First-principles data

Compound  Case  Method  Remark  Energy relative to the bulk rutile (P42/mnm) phase without strain [meV per cation]  Energy of the equally strained crystal that it was cut from relative to the bulk rutile (P42/mnm) phase without strain [meV per cation]
self-supporting (112)-cut sheet of tetragonal anatase (I41/amd) TiO2 made up of 6 layers of cations  -2% in-plane biaxial strain, unpassivated  HSE06 on r²SCAN+rVV10 geometries  not checked against measurements; these methods wrongly put other TiO2 phases below rutile  202.5  -72.5